Calculated properties

At the DD-PBE0 + transition-state theory with r2SCAN prefactors level, interstitial H in a-InGaZnO4 at a reduced density of 5.24 g/cm³ (168-atom supercell, sample 6) (remark: a learned potential made the glass; the activation energy is too high, to judge by measurements) shows a log10 of the defect diffusion coefficient in cm²/s at 100 °C, with the Fermi level at the CBM and trapping at charge -1 of -26.2, a log10 of the defect diffusion coefficient in cm²/s at 200 °C, with the Fermi level at the CBM and trapping at charge -1 of -21.0, a log10 of the defect diffusion coefficient in cm²/s at 300 °C, with the Fermi level at the CBM and trapping at charge -1 of -17.5 and a log10 of the defect diffusion coefficient in cm²/s at 400 °C, with the Fermi level at the CBM and trapping at charge -1 of -15.1. According to transition-state theory on r2SCAN+rVV10, the reaction Si-O + H2O → Si-OH + H-O of one molecule with one Si-O bond in phosphosilicate glass with one P to eight Si (modelled as Si32P4O74) (at one 1.62 Å bond picked as typical, with the attacked Si bonded to 4 O, and the leaving O to 2 Si at an angle of 148° to the bond) (remark: not checked against measurements; the glass is a bond-switching model; no tunnelling or back reaction) has a log₁₀ A (pre-exponential factor A in s⁻¹, with zero-point correction, 900 °C) of 12.5. At the r2SCAN with HSE06 band edges level, a hydrogen-for-phosphorus substitution (HP) in zincblende boron phosphide (chemical potentials referenced to the elemental phases) (remark: not checked against measurements) shows a defect formation energy with EF halfway between the VBM and CBM of 4.88 eV and a defect charge state q (EF at midgap) of 0.00 e. According to transition-state theory on RPBE//r2SCAN+rVV10, the etch step (*GeH)(*Si)2SiH + H2O(g) → (*Si)2SiH(OH) + *GeH2 (H2O breaking the Si-Ge dimer bond) on Si0.5Ge0.5(100)-2×1 with one H saturating the dangling bond of each dimer atom (initial d(Si–H) = 1.49 Å, d(Si–Si) = 2.35 and 2.36 Å, d(Si–Ge) = 2.46 Å at the reacting Si, 2.46 Å bond cleaved, 1.22 nm² supercell) (remark: r2SCAN+rVV10 missed its lab check on barriers; one random arrangement of the alloy) has a log10 of the reaction rate per free site in s⁻¹ from the gas phase at 1 Torr and 25 °C of -19.7, a log10 of the reaction rate per free site in s⁻¹ from the gas phase at 1 Torr and 250 °C of -10.0 and a log10 of the reaction rate per free site in s⁻¹ from the gas phase at 1 Torr and 600 °C of -4.8.